Simulation summary

Calculations on LaRhAg (Pmma) with DFT-r2SCAN yield an interband contribution to ε2 at 0.5 eV of 36, an interband contribution to ε2 at 0.75 eV of 30, an interband contribution to ε2 at 1 eV of 27, an interband contribution to ε2 at 1.25 eV of 24, an interband contribution to ε2 at 1.5 eV of 27 and an interband contribution to ε2 at 2 eV of 20. With DFT-r2SCAN, we obtain for Ba₄Ag₂Zn (I4/mmm) a B0 of 20 GPa.